Q: What does r2SCAN+rVV10 give for Cs1 Cu1 Se4 Sm2 [Cmcm, no. 63] (at T = 300 K)?
A: The lattice thermal conductivity κ<sub>L</sub> of an individual 100 nm crystallite along the a axis is 2.3 W/m·K, the lattice thermal conductivity along the b axis within a single 100 nm grain is 1.1 W/m·K and the κ<sub>L</sub> ∥ c (within one 100 nm grain) is 1.2 W/m·K.